Computed values

| formula | space group | case | experiment | method | remark | result |
|---|---|---|---|---|---|---|
| LaFe4Sb12 | Im-3 | - | - | DFT (r2SCAN) | doubtful: it includes the strain energy of another functional's geometry | E_f -0.14 eV per atom |
| wurtzite lithium chloride | - | - | LiCl (Fm-3m): electronic permittivity = 2.79 (square of refractive index) | DFT (PBE) | - | lowest optical phonon frequency at Γ (imaginary shown as negative) 74.15 1/cm; mean clamped-ion dielectric constant 2.458 |
| HfTi2N3 | P-3m1 | -1% uniaxial strain along [0001] | - | DFT (PBEsol) | - | DOS within ~0.2 eV of EF 0.345 states/eV per atom; E(ε) − E(0) 1.206 meV per atom; longitudinal stress in uniaxial tension (+) or compression (−) -3.823 GPa |
| rhombohedral PbSi5N8 | R-3m | +1.5% biaxial strain in the (0001) plane, other dimensions held | - | DFT (PBE) | - | average in-plane normal stress (+ tensile, − compressive) 8.909 GPa |